DFT results

α-cristobalite SiO2(101) surface with 4.9 single silanol groups per nm², band of the antisymmetric C-H stretch of CH3 bonded to Si (6 modes per cell) at the reacting site before the step O-SiMe3* + ZrCp(NMe2)3 → O-Zr(C5H5)(NMe2)2* + SiMe3(NMe2) (earlier: SiMe3(NMe2) binds at O-H and loses NMe2 as HNMe2), 1.6 nm² surface cell | rev-vdW-DF2 | average length of the stretching bonds: 1.103 Å